DFT results

Compound  Symmetry  Case  Method  Remark  Result  measured
Na4CrO5  I4  -  r²SCAN+U  -  bulk modulus 51 GPa  -
Nb2C  P-3m1  (0001) surface  r²SCAN  -  E_surf 2.62 J/m²  -
orthorhombic TaRhP  Pnma, No. 62  -  r²SCAN  -  density 12.40 g cm⁻³; energy relative to the most stable decomposition products 35 meV atom⁻¹; cohesive energy 6.42 eV per atom; total density of states (TDOS) at EF 0.56 per eV per atom  -
hexagonal Sc3S4  P63/m, No. 176  -  r²SCAN  -  ΔHf -2.13 eV per atom  -
ZrPd2  I4/mmm  -  r²SCAN  -  rigidity modulus 32 GPa; modulus of elasticity 90 GPa  -
Ti4In2CO  P-3m1  -  r²SCAN+rVV10  -  bulk modulus 141 GPa  -
cubic Gd3AlO  Pm-3m, No. 221  (100)-oriented surface  r²SCAN+rVV10  -  E_surf 1.24 J/m²  -
tetragonal Sr2OF2  P42/mcm, No. 132  -  HSE  -  calculated smallest direct gap 3.03 eV; calculated Eg (with SOC) 2.98 eV  -
monoclinic CrV2O5  C2/c, No. 15  -  HSE  -  calculated band gap Eg 2.33 eV  -
tetragonal ZrMo2Al4  I4/mmm, No. 139  (101)-oriented surface  the study of adsorption in HSE06 (starting from r²SCAN's structures)  -  E_ads(H) from HSE06 -0.56 eV; E_ads(S) from HSE06 -1.99 eV; E_ads(H) − E_ads(S) (HSE06) 1.43 eV  -
GdThTe6  Amm2  -  r²SCAN  -  rigidity modulus 18 GPa; modulus of elasticity 47 GPa  -
trigonal Bi2Mg4O9  P-3c1, No. 165  -  HSE  -  calculated band gap Eg 2.84 eV  -
orthorhombic ScTi4N5  Immm, No. 71  (010)-oriented surface  r²SCAN  on (010), O next to Sc, H to N  DFT-r2SCAN energy of side-by-side H2O dissociation products -0.81 eV  -
thortveitite-type In2Ge2O7  -  -  HSE  -  calculated band gap Eg 3.82 eV  band gap 4.43 eV
rhombohedral La4Ti3O12  R-3, No. 148  Ag interstitial defect (Ag_i)  r²SCAN, against HSE06's band edges  -  donor level below the CBM 0.95 eV; distance of the deepest charge transition level from the closer band edge 1.20 eV  -
Pd3Au5  P-4m2  -  RPBE  on (112)  RPBE potential of zero charge U_PZC 0.42 V; RPBE electric double-layer capacitance 14.8 μF/cm²  -